{"compound": "Mo4SSe2Te5", "space_group": "Cm", "system": "N substituting for Se (site 2 of 2), 1 in 4", "method": "rVV10", "remark": "doubtful", "total magnetic moment per cell [Bohr magnetons]": 0.117, "largest atomic spin magnetic moment [Bohr magnetons]": 0.020}
{"compound": "La5Cu4Zn", "space_group": "P4/mmm", "system": "(110) surface, 10.2 Å film", "method": "r2SCAN+D4", "calculated VBM–CBM gap [eV]": 0.0}
{"compound": "MgS₂", "space_group": "Pa3̄", "system": "(001) surface, 6.1 Å film", "method": "HSE06 hybrid DFT", "γ_surf [J m⁻²]": 0.4}
{"compound": "TiTaAl₄", "space_group": "I4̄m2", "system": "neutral nitrogen interstitial defect, 24-atom cell", "method": "GGA-PBEsol", "density of states N(E) averaged over approximately EF ± 0.4 eV [states/eV per atom]": 0.517}
{"compound": "NbW₃CN₃", "space_group": "P6̄m2", "system": "tantalum substitutional on tungsten, 1 in 9", "method": "GGA-PBEsol", "substitutional energy [eV]": -1.7}
{"compound": "V₅Al₃", "space_group": "I4̄m2", "system": "(100) surface, 9.2 Å film", "method": "optPBE-vdW", "density of states N(E) averaged over approximately EF ± 0.2 eV [states/eV per atom]": 0.946}
{"compound": "HfZr₉Ga₆O₂", "space_group": "Amm2", "system": "close pair", "method": "r2SCAN meta-GGA", "density of states N(E) averaged over approximately EF ± 0.4 eV [states/eV per atom]": 0.539, "pair association energy (negative favors association) [eV]": -0.003}
{"compound": "YScO₂", "space_group": "R3̄m", "system": "neutral oxygen interstitial, 28-atom cell, from the pure elements", "method": "DFT-LDA", "remark": "doubtful: it includes the strain energy of another functional's geometry", "defect formation enthalpy ΔHf [eV]": -6.3}
{"compound": "Ru2Co3Ni2", "space_group": "Cm", "system": "neutral Co-on-Ni antisite (next to 6 Co, 2 Ni and 4 Ru), 28-atom cell", "method": "r2SCAN meta-GGA", "density of states N(E) averaged over approximately EF ± 0.4 eV [states/eV per atom]": 0.993, "spin polarization ratio near the Fermi energy [%]": -32.31, "total magnetic moment per cell [Bohr magnetons]": 40.68, "largest atomic spin magnetic moment [Bohr magnetons]": 2.085}
{"compound": "Lu₂Pt", "space_group": "Pnma", "system": "(010) surface, 4.6 Å film", "method": "HSEsol", "density of states N(E) averaged over approximately EF ± 0.4 eV [states/eV per atom]": 0.441}
{"compound": "Y2FeCo3Si4", "space_group": "P-4m2", "system": "Rh substituting for Co (site 2 of 3), 1 in 12", "method": "HSE06 hybrid DFT", "density of states N(E) averaged over approximately EF ± 0.4 eV [states/eV per atom]": 0.268}
{"compound": "Y₂CN₂O₂", "space_group": "P3̄m1", "system": "(112̄0) surface, 9.2 Å film", "method": "r2SCAN+rVV10", "ionization potential [eV]": 4.7}
{"compound": "CoAg3Cu2", "space_group": "P3m1", "system": "(11-20) surface, 6.8 Å film", "method": "BEEF-vdW", "remark": "doubtful: it includes the strain energy of another functional's geometry", "γ_surf [J m⁻²]": 0.9}
{"compound": "SrNi₂Ga₂", "space_group": "I4/mmm", "system": "(100) surface, 12.4 Å film", "method": "HSE06 hybrid DFT", "remark": "doubtful: it includes the strain energy of another functional's geometry", "γ_surf [J m⁻²]": 1.0}
{"compound": "Tl₂Sn₂S₃", "space_group": "C2/c", "system": "neutral vacancy on the tin sublattice, 28-atom cell", "method": "r2SCAN meta-GGA", "average nearest-neighbor outward relaxation at the defect site [angstrom]": 0.452, "largest displacement of a host atom [angstrom]": 1.303}
{"compound": "Sr3InO", "space_group": "P63/mmc", "system": "(11-20) surface, 10.9 Å film", "method": "mBEEF", "work function [eV]": 3.2}
{"compound": "Nb₂W₈Mo", "space_group": "C2/m", "system": "(100) surface, 15.6 Å film", "method": "r2SCAN+SOC", "density of states N(E) averaged over approximately EF ± 0.2 eV [states/eV per atom]": 0.567}
{"compound": "Hf₃Zn₃N", "space_group": "Fd3̄m", "system": "platinum substitutional on zinc (6-fold site), 1 in 12", "method": "r2SCAN meta-GGA", "substitutional energy [eV]": -1.7}
{"compound": "ZrVSi₂O₇", "space_group": "C2", "system": "neutral zirconium interstitial, 33-atom cell, from the pure elements", "method": "HSE06 hybrid DFT", "remark": "doubtful: it includes the strain energy of another functional's geometry", "defect formation enthalpy ΔHf [eV]": 4.7}
{"compound": "YAlO₃ perovskite", "system": "zinc substitutional on aluminum, 1 in 8", "method": "HSE06 hybrid DFT", "calculated widest gap in the density of states around EF [eV]": 6.384, "calculated energy of the lowest unoccupied state relative to the highest occupied state [eV]": 0.831, "total magnetic moment per cell [Bohr magnetons]": 1, "largest atomic spin magnetic moment [Bohr magnetons]": 0.179}
{"compound": "SrCu", "space_group": "R-3m", "system": "(11-20) surface, 6.4 Å film", "method": "optB88-vdW", "remark": "doubtful: it includes the strain energy of another functional's geometry", "γ_surf [J m⁻²]": 0.7}
{"compound": "Zr₂Se", "space_group": "P6₃/mmc", "system": "(112̄0) surface, 6.9 Å film", "method": "DFT-LDA", "remark": "doubtful: it includes the strain energy of another functional's geometry", "γ_surf [J m⁻²]": 1.8}
{"compound": "KNa₂Sb", "system": "slab model of the (110) surface, about 8 Å thick", "method": "r2SCAN meta-GGA", "ionization potential [eV]": 3.4}
{"compound": "RuPt4Pd", "space_group": "P4/mmm", "method": "r2SCAN meta-GGA", "density of states N(E) averaged over approximately EF ± 0.4 eV [states/eV per atom]": 1.254}